Benchmark for PuBr3 (Cmcm)

Density. Calculations give 6.691 g/cm³ with rVV10. Measurements give 6.69 g/cm³ (PuBr3 type).

Formation energy. Calculations give -1.958 eV/atom with optPBE-vdW, -2.172 eV/atom with r²SCAN+D3(BJ) and -1.972 eV/atom with rVV10. In the lab it is -187.2 kcal/mol, or -2.029 eV/atom (formation enthalpy, 298 K), -787 kJ/mol, or -2.04 eV/atom (formation enthalpy, PuBr3 type), -187.8 kcal/mol, or -2.036 eV/atom (formation enthalpy, 298 K) and -793.3 kJ/mol, or -2.056 eV/atom (formation enthalpy, 298 K).